According to hybrid DFT (HSE06), Cd on C's site in C (Fd-3m) (charge +1, spin 3/2, about Td symmetry, nucleus: Cd with 12 C at 1.92 to 2.58 Å, part of the defect, 1.92 Å from the atom with the most spin) (remark: the isotropic part lacks core polarization) has a principal ¹¹¹Cd hyperfine value (smallest in size) of 452 MHz, a principal ¹¹¹Cd hyperfine value (middle in size) of 452 MHz and a principal ¹¹¹Cd hyperfine value (largest in size) of 452 MHz.
According to LDA on r2SCAN+rVV10 geometries, a free-standing (011) film of 8 cation layers cut from polar orthorhombic (Pca21) HfO2 (polar axis c, with 1 H2O taken up on each face per 37 Å² cell) (remark: the same calculation in r2SCAN+rVV10 missed its lab check; includes the effect of the field from its faces' net charge; the bare film is only metastable; it may have no barrier to the lower form; only metastable) has an energy change from the bare film (per H2O taken up, negative if favorable) of -2.210 eV.
According to DFT (r2SCAN), an interstitial Sc atom in organosilicate glass (SiCOH) with CH3:Si = 1:1 (charge state 0, averaged over the lowest-energy site in each cell) (remark: not checked against measurements; the glass is a bond-switching model) has a solution energy (against bulk Sc) of 1.34 eV and a solution energy (against a free Sc atom) of -2.67 eV.
According to DFT (r2SCAN), Cr solute in purple plague (Fm-3m) (chemical-potential range limited by precipitation of the pure elements or by vacancies forming spontaneously, without other compounds as competing phases) (remark: this method missed its lab check) has an equilibrium activation energy of diffusion by Al vacancies, from its most stable site (Au-rich) of 2.25 eV and an equilibrium activation energy of diffusion by Al vacancies, from its most stable site (Al-rich) of 2.97 eV.
At the HSE06 at r2SCAN's lattice level, the C-P pair (C_Si–P_Si) in 3C-silicon carbide (F-43m) (3C structure, net charge +1, Cs-symmetric geometry) shows a mean distance from C to 4 C neighbours (for the defect's C) of 1.674 Å and a mean distance from P to 4 C neighbours (for the defect's P) of 1.837 Å.
According to DFT (r2SCAN), a Ga atom (bonded to 5 O; 3.68 Å from the defect) at interstitial H (charge +1; as a hydroxyl; nearest metals Ga at 2.4 Å, Ga at 2.5 Å, Zn at 2.8 Å, In at 3.4 Å and Zn at 3.5 Å) in amorphous mixed oxide of indium, gallium and zinc in the atomic proportions 1:3:6 (remark: such values missed their lab check; a learned potential made the glass) has a quadrupole coupling C_Q of ⁷¹Ga of 26.5 MHz and a field-gradient asymmetry η of 0.56.
At the LAK on r2SCAN geometries level, AlAs (F-43m) with 6.25% of the As atoms replaced by C (1.4×10²¹ cm⁻³) (periodic dopants in the neutral charge state, lattice vectors of the r2SCAN-relaxed undoped host, spin-orbit effects omitted) (remark: the same calculation in HSE06 missed its lab check) shows an optical effective mass (undoped host with as many holes in rigid bands) of 0.593 m_e and a unscreened plasma energy (undoped host with as many holes in rigid bands) of 1.78 eV.
According to harmonic transition-state theory on optB88-vdW//rev-vdW-DF2, RuO₄* dissociation to RuO₃* + O* on NH/Ru(10-15) with 8.9 NH species/nm² (surface cell area 1.35 nm²) (remark: the same calculation in rev-vdW-DF2 missed its lab check on clean surfaces' barriers; the layer rearranges into a higher form than its reference, and a lower one may exist; no saddle, as the path falls straight to the products; may be too fast, as any rise to the separated fragments isn't counted; further bonds break past the saddle) has a log10 of the forward rate constant in s⁻¹ (200 °C) of 8.8, a log10 of the forward rate constant in s⁻¹ (300 °C) of 9.4, a log10 of the forward rate constant in s⁻¹ (400 °C) of 9.9 and a log10 of the reaction probability per collision from the gas (300 °C, if the layer doesn't block it) of 0.0.